According to r2SCAN+U, groatite (NaCaMn<sub>2</sub>(HPO<sub>4</sub>)<sub>2</sub>(PO<sub>4</sub>)) has a stiffness coefficient c<sub>44</sub> of 32.6 GPa, a stiffness coefficient c<sub>55</sub> of 49.8 GPa, a stiffness coefficient c<sub>66</sub> of 42.2 GPa, a stiffness coefficient c<sub>15</sub> of 5.9 GPa, a stiffness coefficient c<sub>25</sub> of 13.1 GPa and a stiffness coefficient c<sub>35</sub> of -7.8 GPa.
According to r²SCAN, Zr<sub>3</sub>Cu<sub>3</sub>Al<sub>2</sub> (P-62m) has a wavelength of the reflectance dip of 670 nm and a reflectance at the dip of 49 %.
According to r²SCAN, ordered Ba<sub>0.5</sub>Sr<sub>0.5</sub>In (P4/mmm) has a real part of the dielectric function at 633 nm of -4.6 and an ε<sub>2</sub> at 633 nm of 14.
At the r2SCAN+rVV10 level, ordered CuIn<sub>0.5</sub>Al<sub>0.5</sub>Te<sub>2</sub> (I-4) shows a compression modulus of 55 GPa.
According to r2SCAN+rVV10, Cs<sub>2</sub>AgI (Cmcm) has a principal component of the electric field gradient at the silver site of 8.63 ×10²¹ V/m², an EFG asymmetry parameter η at the Ag site of 0.72, a principal component of the electric field gradient at the iodine site of -0.86 ×10²¹ V/m², an EFG asymmetry parameter η at the I site of 0.53, a magnitude of the I quadrupole coupling constant of 14.3 MHz and a position of the highest-frequency peak in the iodine NQR spectrum of 4.08 MHz.
At the r2SCAN + SOC level, CeClF3 (C2/m) shows a r2SCAN band gap with spin-orbit coupling of 1.19 eV.
According to r²SCAN, CaPt<sub>4</sub>Sn<sub>2</sub> (P4<sub>2</sub>/mnm) has a Drude plasma frequency of 3.80 eV, a Fermi-surface rms average of v<sub>F</sub> of 5.26 ×10⁵ m/s, a product of electrical resistivity ρ and carrier mean free path λ of 19.5 ×10⁻¹⁶ Ω m², a lowest free-carrier plasma energy of 2.94 eV, a maximum plasma frequency of 5.10 eV and an electrical resistivity times electron mean free path (ρ·λ) for transport along the best axis of 11.5 ×10⁻¹⁶ Ω m².
According to r²SCAN, Mg<sub>3</sub>PtAg<sub>2</sub> (P-3m1) has a L* of 88, an a* coordinate in CIELAB color space of 1, a colour coordinate b* of 2 and a CIELAB chroma of 2.
According to r2SCAN+rVV10, BaZr<sub>4</sub>Se<sub>8</sub> (R-3m) has an average volume of barium atoms by Bader partitioning of 29.6 Å³, an average volume of zirconium atoms by Bader partitioning of 13.7 Å³ and an average volume of selenium atoms by Bader partitioning of 35.1 Å³.
At the r²SCAN level, TaRhCu2 (I-4m2) shows a shortest Rh–Cu bond length of 2.66 Å and a shortest Ta–Cu bond length of 2.66 Å.
According to r2SCAN shifted to the HSE06 gap, KCuCl<sub>2</sub>F (I4/mcm) has a long-wavelength refractive index of 1.86, an optical permittivity ε<sub>opt</sub> of 3.45, an index of refraction at 589 nm of 1.96, a long-wavelength Δn of 0.035, an optical anisotropy Δn (589 nm) of 0.029 and a ν<sub>d</sub> of 9.9.
At the r2SCAN shifted to the HSE06 gap level, EuGe(BO<sub>3</sub>)<sub>2</sub> (R-3) shows a calculated optical absorption onset relative to E<sub>g</sub> of 0.11 eV, an energy at which direct absorption first reaches 10 per micrometre of 2.87 eV, an α<sub>dir</sub>(589 nm) of 0.00 per μm and a η<sub>max</sub> of an ideal 0.5 μm thick solar cell (direct transitions only) of 11.9 %.